Compound & System & Functional & Remark & Energy relative to AbbA BaaB stacking [meV per unit cell] & Interlayer spacing between the facing atomic planes [Å] \\
\hline
bilayer of GaSe-type GaInSe2 (Se-In-Ga-Se from the bottom) on GaSe-type GaInSe2 (Se-Ga-In-Se from the bottom) with its upper layer shifted 5/6 of the cell's long diagonal from AbbA AccA stacking & sites lettered from the bottom, anions in capitals, AbbA BaaB is at 1/3 & r²SCAN+rVV10 & not checked against measurements & 46.17 & 3.565 \\
antiparallel bilayer of GaSe-type InS midway between AbbA BaaB and AbbA CbbC stacking & bottom-up stacking notation, uppercase anions & optB86b-vdW & not checked against measurements & 17.89 & 3.080 \\